DFT results

monoclinic hafnium oxide (P2₁/c), N dopant on an O site next to a vacant O site, charge 0, spin 1/2, on the O site with 4 Hf at a mean 2.20 Å and the O site with 3 Hf at a mean 2.08 Å, about C1 symmetry, nucleus: Hf with 5 O at 2.07 to 2.17 Å and 1 N at 2.12 Å, 4.1 Å from the atom with the most spin by PBEsol on HSE06 geometries (remark: hardly checked against measurements for such a metal; the orbital term is left out, and may be large; the isotropic part lacks core polarization) => isotropic ¹⁷⁷Hf hyperfine coupling a 77.8 MHz, axial ¹⁷⁷Hf hyperfine coupling b (A∥ = a + 2b) 6.77 MHz